First-principles data

When substitutional N at the O site in amorphous InGaZnO₄ (Fermi level at the conduction-band minimum, relative to ½N₂ and ½O₂) is calculated with HSE06 (remark: a learned potential made the glass; not checked against measurements, and a related check on crystals missed; a single hole may be bound too weakly), the standard deviation of the formation energy over sites, charge state 0 is 0.21 eV.

When H interstitial in amorphous In-Ga-Zn-O (In:Ga:Zn = 5:1:3) (Fermi energy at EC, chemical potential set by ½H₂) is calculated with DD-PBE0 (remark: a learned potential made the glass; not checked against measurements; some of its traps are shallow in r2SCAN, and may ionise in a larger cell), the standard deviation of the formation energy over sites, charge state -1 is 0.31 eV.

We ran HSE06 on interstitial F in amorphous In-Ga-Zn oxide (In:Ga:Zn = 1:4:1) (Fermi level at the conduction band minimum, against ½F2) (remark: a learned potential made the glass; not checked against measurements) and found that its standard deviation of the formation energy over sites, charge state -1 is 0.32 eV.

We ran HSE06 on hydrogen interstitial defect in a-Ga-Zn-O, Ga/Zn = 5/1 (Fermi energy at EC, chemical potential set by ½H₂) (remark: a learned potential made the glass; not checked against measurements; some of its traps are shallow in r2SCAN, and may ionise in a larger cell) and found that its standard deviation of the formation energy over sites, charge state -1 is 0.30 eV.